Simulation summary

rock salt AlN with Zn on 12.5% of the cation sites and W on 4.17% of the cation sites, stress-free, one quasi-random Al40Zn6W2N48 cell by r²SCAN (remark: the same calculation in r2SCAN+rVV10 missed its lab check) -> energy relative to the wurtzite phase 341.7 meV per formula unit